DFT results

At the the study of a defect (r²SCAN, along one configuration coordinate) level, a substitutional Ni impurity at the In site in brownmillerite Sr2In2O5 (Ima2) shows a defect luminescence FWHM at 300 K of 0.52 eV and a defect Huang-Rhys factor S of 13.0.
According to r2SCAN meta-GGA, rhombohedral cesium hexafluoroantimonate (CsSbF6) (R-3) has a bulk modulus K of 15 GPa.